cubic TlGa3P4 [P-43m] | r2SCAN+rVV10 | mass per unit volume: 5.16 g cm⁻³ | cohesion energy: 3.52 eV per atom
monoclinic GdWB3 [P21/m] | r2SCAN | mass per unit volume: 10.70 g cm⁻³ | cohesion energy: 6.67 eV per atom | N(EF): 0.22 per eV per atom
tetragonal SrLuCuCoO5 [P4mm] | r2SCAN+rVV10 | mass per unit volume: 7.28 g cm⁻³ | E_hull (compound itself excluded from the hull): 45 meV/atom | cohesion energy: 5.65 eV per atom
cubic Ag3Sb [Pm-3m] | r2SCAN | mass per unit volume: 9.59 g cm⁻³ | N(EF): 0.281 per eV per atom [expt.: Ag3Sb (dyscrasite): density 9.74 g/cm³ (given as specific gravity)]
rhombohedral LiSnF3 [R3m] | r2SCAN | mass per unit volume: 4.53 g cm⁻³ | E_hull (compound itself excluded from the hull): 13 meV/atom | cohesion energy: 4.17 eV per atom
CdAs2 [I4122] | r2SCAN+rVV10 | mass per unit volume: 5.83 g cm⁻³ | E_hull (compound itself excluded from the hull): -25 meV/atom | cohesion energy: 2.62 eV per atom [expt.: density 5.64 g/cm³ (tetragonal)]
trigonal Sc2NH3 [P-3m1] | r2SCAN | mass per unit volume: 3.66 g cm⁻³ | E_hull (compound itself excluded from the hull): 37 meV/atom | cohesion energy: 4.40 eV per atom | N(EF): 0.06 per eV per atom
AlAsO4 [P3121] | PBE | mass per unit volume: 3.16 g cm⁻³ | E_hull (compound itself excluded from the hull): 5 meV/atom | cohesion energy: 5.12 eV per atom [expt.: density 3.25 g/cm³ (trigonal, 298 K)]
La2NbReN6 [P21] | r2SCAN+rVV10 | mass per unit volume: 8.15 g cm⁻³ | E_hull (compound itself excluded from the hull): -17 meV/atom | cohesion energy: 6.43 eV per atom
monoclinic TlScP2S7 [C2] | r2SCAN+rVV10 | mass per unit volume: 3.37 g cm⁻³ | E_hull (compound itself excluded from the hull): -7 meV/atom | cohesion energy: 3.99 eV per atom
trigonal BaMnIrO6 [P312] | r2SCAN | mass per unit volume: 6.15 g cm⁻³ | E_hull (compound itself excluded from the hull): -19 meV/atom | cohesion energy: 5.06 eV per atom
tetragonal LiCo2Se2 [I4/mmm] | r2SCAN | mass per unit volume: 5.22 g cm⁻³ | E_hull (compound itself excluded from the hull): 182 meV/atom | cohesion energy: 3.65 eV per atom | N(EF): 0.38 per eV per atom
CuAlF5 [P2/m] | r2SCAN | mass per unit volume: 3.78 g cm⁻³ | cohesion energy: 4.67 eV per atom
orthorhombic ScVNi2Si2 [Pmn21] | PBE | mass per unit volume: 5.53 g cm⁻³ | cohesion energy: 5.40 eV per atom | N(EF): 0.35 per eV per atom
hexagonal PrMgAl [P-62m] | PBE | mass per unit volume: 4.11 g cm⁻³ | E_hull (compound itself excluded from the hull): -1 meV/atom | N(EF): 0.25 per eV per atom
monoclinic Ba3ClF5 [P21/m] | PBE | mass per unit volume: 4.92 g cm⁻³ | E_hull (compound itself excluded from the hull): 29 meV/atom | cohesion energy: 5.10 eV per atom